At the r²SCAN level, the (11-20) surface of Sc2TeS (R3m) (5.6 Å film) shows an average nearest-neighbor distance of 2.586 Å, a z_max − z_min of the slab's atomic positions of 4.612 Å and a shortest interatomic distance of 2.467 Å.
According to HSE03, ordered SnS0.25Se1.75 (Cm) has a calculated lowest direct band-gap energy E_dir of 1.294 eV.
At the HSE level, the (100) surface of ScGeSe (P4/nmm) (7.3 Å film) shows an electron affinity of 4.7 eV.
At the GGA-PBEsol level, the point defect N(i)^{×} in Nb2ZrK3O9 (P-3m1) (30-atom supercell, referenced to the pure elements) shows a defect formation energy of 1.3 eV.
At the MS1 level, the point defect Hg(i)^{×} in ordered Mg0.25Cd0.5Hg0.25S (Pm) (32-atom supercell, referenced to the pure elements) (remark: doubtful: it includes the strain energy of another functional's geometry) shows a defect formation energy of 2.4 eV.
According to r²SCAN, a (110) slab of BiCa (P4/mmm) (13.1 Å thick film) has an average nearest-neighbor distance of 3.387 Å, a z_max − z_min of the slab's atomic positions of 10.72 Å and a shortest interatomic distance of 3.329 Å.
At the DFT-LDA level, the point defect Si(C)^{×} (site 2 of 3) in Si5C3 (P3m1) (32-atom supercell) shows an electronic density of states near the Fermi level (within about 0.4 eV) of 0.147 states/eV per atom.
At the HSE level, a (11-20) slab of Cu2Ta (P6/mmm) (6.3 Å thick film) shows an electronic density of states near the Fermi level (within about 0.2 eV) of 0.675 states/eV per atom.
According to r2SCAN+D3(BJ), Hf5Te4 (I4/m) has a V/N of 24 A^3/atom.
At the optB86b-vdW level, IrAgCuBr6 (R3) shows a net magnetization of 0.1 μB/atom.
According to r²SCAN, the (11-20) surface of CdHg4Se2Te3 (R3m) (4.5 Å film) has an ionisation energy of 5.4 eV.
According to WC, a (11-20) slab of CrLaAs2 (R-3m) (4.0 Å thick film) has a WF of 3.4 eV.